According to PBE+D3(BJ), InGaS2 [P-3m1] (under +0.75% of biaxial strain in the (0001) plane) has a calculated largest E_g near the Fermi energy of 0.866 eV and a calculated electronic gap between occupied and empty levels of 0.866 eV.

According to LDA+U, Ti substituting for Sc in RbCdScN2 [P-4m2] (25% Ti) has a calculated largest E_g near the Fermi energy of 0.452 eV and a calculated electronic gap between occupied and empty levels of 0.000 eV.

According to r2SCAN+D3(BJ), a Ge substitutional on P (site 4 of 6) in ordered Ga₀.₁₂₅Al₀.₈₇₅P [No. 6] (1 in 16) has a calculated largest E_g near the Fermi energy of 1.740 eV and a calculated electronic gap between occupied and empty levels of 0.000 eV.

At the hybrid DFT (HSE06) level, antifluorite sodium sulphide [No. 225] shows a calculated largest E_g near the Fermi energy of 3.551 eV and a calculated electronic gap between occupied and empty levels of 3.551 eV.

According to hybrid DFT (HSE06), a Bi substitutional on Mo in ordered W₀.₅Mo₀.₅S₀.₅Se₁.₅ [No. 156] (1 in 4) (remark: doubtful) has a calculated largest E_g near the Fermi energy of 0.285 eV and a net μ_spin per cell of 1 μ_B.

At the TPSS level, neutral antisite Al on the Ga sublattice in ordered Ga₀.₅Al₀.₅N [No. 156] (36-atom cell) shows a calculated largest E_g near the Fermi energy of 2.966 eV and a calculated electronic gap between occupied and empty levels of 2.966 eV.

According to HSE06@PBE, ordered W₀.₅Mo₀.₅O₃ [No. 11] has a calculated largest E_g near the Fermi energy of 2.633 eV and a calculated electronic gap between occupied and empty levels of 2.633 eV.

At the PBE+D3(BJ) level, a neutral Ga monovacancy in ordered In₀.₂₅Ga₀.₂₅Al₀.₅N [No. 82] (40-atom cell) shows a calculated largest E_g near the Fermi energy of 1.311 eV and a calculated electronic gap between occupied and empty levels of 0.289 eV.

According to DFT (r2SCAN), a neutral Li monovacancy in Li₂MgMn₃O₈ [No. 166] (28-atom cell) has a calculated largest E_g near the Fermi energy of 1.711 eV and a calculated electronic gap between occupied and empty levels of 0.000 eV.

According to HSE06@PBE, P substituting for N in zinc-blende GaN [F-43m] (1 in 16) has a calculated largest E_g near the Fermi energy of 2.454 eV and a calculated electronic gap between occupied and empty levels of 2.454 eV. When undoped GaN (zincblende, F-43m) is measured, the band gap is 3.24 eV (300 K, direct).

At the GFN1-xTB (tight binding) level, neutral antisite Ge on the Si sublattice (site 4 of 13) in GeSi₁₃ [No. 8] (42-atom cell) shows a calculated largest E_g near the Fermi energy of 0.529 eV and a calculated electronic gap between occupied and empty levels of 0.529 eV.

At the DFT (r2SCAN) level, neutral antisite As on the Sb sublattice (site 2 of 2) in ordered Ga₀.₂₅Al₀.₇₅Sb₀.₅As₀.₅ [No. 6] (32-atom cell) shows a calculated largest E_g near the Fermi energy of 0.689 eV and a calculated electronic gap between occupied and empty levels of 0.689 eV.

According to DFT (PBE), a Ti substitutional on Y in YBiAl₂O₆ [No. 155] (1 in 4) has a calculated largest E_g near the Fermi energy of 1.949 eV and a calculated electronic gap between occupied and empty levels of 0.000 eV.

At the HSE06@PBE level, a neutral Te monovacancy in Ge₃SSeTe [No. 156] (24-atom cell) shows a calculated largest E_g near the Fermi energy of 0.667 eV and a calculated electronic gap between occupied and empty levels of 0.667 eV.

According to HSEsol, hafnia (HfO₂) [No. 29] has a calculated largest E_g near the Fermi energy of 5.969 eV and a calculated electronic gap between occupied and empty levels of 5.969 eV. In experiments on HfO2 (phase not stated), the band gap is 5.65 eV (indirect).

At the r2SCANh level, InGa3B2P6 [P3m1] shows a calculated largest E_g near the Fermi energy of 0.936 eV and a calculated electronic gap between occupied and empty levels of 0.936 eV.